compound & symmetry & system & method & remark & result \\
\hline
ZnO & - & vacancy–Mg complex (V$_{Zn}$–Mg$_{Zn}$), charge 0, spin 1, about C1 symmetry, nucleus: Zn with 4 O at 1.93 to 2.01 Å, 3.97 Å from the atom with the most spin & PBEsol on HSE06 geometries & - & C$_Q$(⁶⁷Zn) 8.56 MHz; ∫(ρ↑ − ρ↓) dV over the atom's Voronoi cell 0.019 electrons \\
ZnGaInO$_4$ & P2/m & Sn–N complex (Sn$_{Ga}$–N$_{O}$), Ga and Zn ordered in rows, charge +1, spin 1/2, on the O site with 2 Ga and 2 Zn at a mean 2.03 Å, about C1 symmetry, nucleus: Zn with 4 O at 1.93 to 2.04 Å, 2.52 Å from the atom with the most spin & PBEsol on HSE06 geometries & the sign means little, as η is near 1 & C$_Q$(⁶⁷Zn) 8.95 MHz \\